Calculated properties

Within PBE0-D3(BJ)//ωB97X-D3(BJ), gaseous BH(NMe2)2 (name: bis(dimethylamino)borane) is found to have an IP_vert of 7.57 eV.
gaseous AlS (name: aluminium monosulfide) was studied in r2SCAN-D4//ωB97X-D3(BJ) (remark: not checked against measurements), where its IP_vert equals 9.31 eV, its first adiabatic ionization energy equals 9.12 eV, its electron affinity at the fixed neutral geometry equals 2.44 eV, its EA_ad equals 2.49 eV and its VDE of the anion equals 2.52 eV.